| compound | system | method | remark | Bader charge of Mo (ground state) [e] | Bader charge of Mo (with the core hole, counting its charge) [e] | range of the initial-state Mo 3d5/2 shifts over the like atoms (highest less lowest) [eV] |
|---|---|---|---|---|---|---|
| clean (110) surface of molybdenum | surface Mo atom (bonded to 10 Mo, and to Cl of the adsorbate; level with the adsorbate-free surface's top heavy atom; one of 2 alike) beside reacted MoO2Cl2 (split into ClMo (on Mo), 2 × O (on Mo) and Cl (on Mo)), coverage 0.89 per nm² | r2SCAN on r2SCAN+rVV10 geometries | other products may be lower | 0.10 | -0.33 | 0.07 |